Calculated properties

Calculations on AlMe3 adsorbed on Si(100)-(2×1), with one NH2 and one H on each dimer, and every NH2 on the same side of the row (molecular adsorption, coverage 0.85 nm⁻²) with ωB97M-V//r2SCAN+rVV10 (remark: not checked against measurements) yield an adsorption energy (against half a free Al2Me6 molecule) of -0.90 eV.
With RPBE on rescaled rev-vdW-DF2 geometries, we obtain for atomic O on the Si-terminated tetragonal WSi2(112) surface (1.2 O atoms/nm², most stable site) (remark: the same calculation in rev-vdW-DF2 missed its lab check on pure metals) an adsorption energy (O taken from gaseous H2O minus H2, negative if exothermic) of -0.67 eV.